[r2SCAN meta-GGA] La2Hg2Cd12Zn3 in C2/m: ρ_calc = 9.00 g/cm³, energy above the lowest-energy combination of other phases = 34 meV/atom, cohesive energy (E_coh) = 1.60 eV/atom, total DOS at the Fermi energy = 0.27 per eV per atom
[r2SCAN meta-GGA] ScGa3Al2 in P-3m1: ρ_calc = 5.10 g/cm³, energy above the lowest-energy combination of other phases = 24 meV/atom, cohesive energy (E_coh) = 3.61 eV/atom, total DOS at the Fermi energy = 0.39 per eV per atom
[DFT (PBE)] BaZnO2 in P3121: ρ_calc = 5.64 g/cm³, energy above the lowest-energy combination of other phases = -16 meV/atom, cohesive energy (E_coh) = 4.34 eV/atom
[r2SCAN meta-GGA] K2LiCu2S3 in Amm2: ρ_calc = 2.62 g/cm³, energy above the lowest-energy combination of other phases = 101 meV/atom, cohesive energy (E_coh) = 3.37 eV/atom, total DOS at the Fermi energy = 0.33 per eV per atom